First-principles data

Q: What does PBEsol give for Al3PAs2 [#156] (-1% uniaxial strain along [1-100])?
A: The calculated Eg^dir is 2.066 eV.